PBEsol against the same mixture relaxed again gives tetragonal TaAu₂ (space group I4/mmm) (compare: mixture) a PBEsol energy relative to the mixture of competing phases of -6 meV per atom.
PBEsol against the same mixture relaxed again predicts that cubic FeCoAs (space group F4̄3m) (compare: mixture) has a PBEsol energy relative to the mixture of competing phases of 55 meV per atom.
PBEsol against the same mixture relaxed again predicts that Mo20FeSi42 (space group P2) (compare: mixture) has a PBEsol energy relative to the mixture of competing phases of 47 meV per atom.
PBEsol against the same mixture relaxed again gives orthorhombic Fe₂GaB₂ (space group Cmmm) (compare: mixture) a PBEsol energy relative to the mixture of competing phases of 55 meV per atom.